tetragonal AlCuCoRu (P4mm) (+4.5% shear strain between [001] and [110]) was studied in PBEsol+DMFT, where its maximum dynamically screened moment of a d shell in the paramagnetic state equals 0.499 μ_B, its maximum equal-time d-shell moment equals 1.497 μ_B and its ratio of the quasiparticle effective mass to the band mass equals 1.586.

trigonal Sn$_{2}$Co$_{3}$Ni$_{6}$Pd (P$\bar{3}$m1) (on the lattice of PdNi6Au3Sn2) was studied in PBEsol+DMFT, where its maximum dynamically screened moment of a d shell in the paramagnetic state equals 1.796 μ_B and its maximum equal-time d-shell moment equals 1.937 μ_B.

Within PBEsol+DMFT, rhombohedral Fe$_{9}$Hf$_{2}$Sc (R$\bar{3}$m) (-4.5% uniaxial strain along [0001], other dimensions held) is found to have a maximum dynamically screened moment of a d shell in the paramagnetic state of 1.019 μ_B, a maximum equal-time d-shell moment of 1.993 μ_B and a ratio of the quasiparticle effective mass to the band mass of 2.068.

Within PBEsol+DMFT, tetragonal CuCo$_{3}$Cr$_{2}$ (P4/mmm) is found to have a maximum dynamically screened moment of a d shell in the paramagnetic state of 0.352 μ_B, a maximum equal-time d-shell moment of 2.011 μ_B and a ratio of the quasiparticle effective mass to the band mass of 1.503.

monoclinic Ir$_{7}$CoZn$_{4}$ (C2) was studied in PBEsol+DMFT, where its maximum dynamically screened moment of a d shell in the paramagnetic state equals 0.787 μ_B, its maximum equal-time d-shell moment equals 1.582 μ_B and its ratio of the quasiparticle effective mass to the band mass equals 1.332.

orthorhombic V$_{2}$SiGe (Pmc2$_{1}$) was studied in PBEsol+DMFT, where its maximum dynamically screened moment of a d shell in the paramagnetic state equals 0.609 μ_B, its maximum equal-time d-shell moment equals 1.971 μ_B and its ratio of the quasiparticle effective mass to the band mass equals 1.638.

Within PBEsol+DMFT, Hf2TiCrN4 (Imma) is found to have a maximum dynamically screened moment of a d shell in the paramagnetic state of 1.565 μ_B, a maximum equal-time d-shell moment of 2.253 μ_B and a ratio of the quasiparticle effective mass to the band mass of 3.033.

tetragonal MnCaBaO$_{4}$ (I4mm) (+1.5% uniaxial strain along [001]) was studied in PBEsol+DMFT, where its maximum dynamically screened moment of a d shell in the paramagnetic state equals 2.923 μ_B and its maximum equal-time d-shell moment equals 3.131 μ_B.

Within PBEsol+DMFT, tetragonal NiCo$_{3}$Zr$_{4}$Si$_{4}$ (I$\bar{4}$2m) (+1.5% biaxial strain in the (001) plane, other dimensions held) is found to have a maximum dynamically screened moment of a d shell in the paramagnetic state of 0.401 μ_B, a maximum equal-time d-shell moment of 1.429 μ_B and a ratio of the quasiparticle effective mass to the band mass of 1.274.

orthorhombic HgCr$_{2}$N (Pmmn) (on the lattice of Cr2AuN) was studied in PBEsol+DMFT, where its maximum dynamically screened moment of a d shell in the paramagnetic state equals 0.816 μ_B, its maximum equal-time d-shell moment equals 2.238 μ_B and its ratio of the quasiparticle effective mass to the band mass equals 1.743.

Within PBEsol+DMFT, trigonal W$_{7}$Mo$_{2}$ (P$\bar{3}$m1) is found to have a maximum dynamically screened moment of a d shell in the paramagnetic state of 0.075 μ_B, a maximum equal-time d-shell moment of 1.715 μ_B and a ratio of the quasiparticle effective mass to the band mass of 1.020.

Within PBEsol+DMFT, rhombohedral RhSrBaSi (R3m) is found to have a maximum dynamically screened moment of a d shell in the paramagnetic state of 0.067 μ_B, a maximum equal-time d-shell moment of 1.073 μ_B and a ratio of the quasiparticle effective mass to the band mass of 1.034.

Within PBEsol+DMFT, MnGeSe3 (Cmcm) is found to have a maximum dynamically screened moment of a d shell in the paramagnetic state of 4.100 μ_B and a maximum equal-time d-shell moment of 4.227 μ_B.

orthorhombic SnMn$_{3}$Sc$_{8}$N$_{2}$ (Amm2) was studied in PBEsol+DMFT, where its maximum dynamically screened moment of a d shell in the paramagnetic state equals 3.610 μ_B and its maximum equal-time d-shell moment equals 3.720 μ_B.

Within PBEsol+DMFT, CuCN2 (R-3m) (-4.5% uniaxial strain along [0001]) is found to have a maximum dynamically screened moment of a d shell in the paramagnetic state of 0.038 μ_B, a maximum equal-time d-shell moment of 0.529 μ_B and a ratio of the quasiparticle effective mass to the band mass of 1.036.

Within PBEsol+DMFT, Ti2Cu3 (P4/nmm) (+1.2% biaxial strain in the (001) plane) is found to have a maximum dynamically screened moment of a d shell in the paramagnetic state of 0.356 μ_B, a maximum equal-time d-shell moment of 1.698 μ_B and a ratio of the quasiparticle effective mass to the band mass of 1.382.